Se$_6$SnSr$_5$(010) slab in C2/m, monoclinic, 19.6 Å thick film
functional: r²SCAN
avg. NN distance r$_{NN}$: 3.031 Å
film thickness measured between the outermost atomic centers: 17.72 Å
shortest interatomic distance: 2.865 Å

Ge$_4$MgPd$_3$Sr$_2$ in P$\bar{4}$m2, tetragonal, neutral Mg$_\text{Pd}$ (5-fold site), 30 atoms per supercell, pure elements as reference
functional: AM05
remark: doubtful: it includes the strain energy of another functional's geometry
E$_{form}$: 1.16 eV

As$_2$ScTi$_3$ in I4mm, tetragonal, neutral v$_\text{Sc}$, 30-atom supercell
functional: AM05
density of states within about 0.4 eV of the Fermi energy: 0.940 states/eV per atom

BIr$_2$Zn$_2$(100) slab in P4/mbm, tetragonal, 5.7 Å thick film
functional: HSE
vacuum work function: 4.33 eV